When CuMg₅O₆ (space group C2/m) is calculated with r2SCAN shifted to the HSE06 gap, the index of refraction at 34° to the a-axis for a wavelength of 589 nm is 1.70, the index of refraction along b at a wavelength of 589 nm is 1.79 and the n at 589 nm along the indicatrix axis 56° from the crystallographic c axis is 1.80.
When Ba₃CaGe₂O₆ (space group P3̄m1) is calculated with r2SCAN shifted to the HSE06 gap, the n(E ⊥ c) at 589 nm is 2.15 and the n (E ∥ c, λ = 589 nm) is 2.06.